Computed values

With LDA, we obtain for LaPdPb2 in No. 123 (remark: doubtful: the cell and its end members may not have kept one structure) a ΔE_mix vs. Pm-3m LaPb3 and Pm-3m LaPd3 of 161.0 meV atom⁻¹.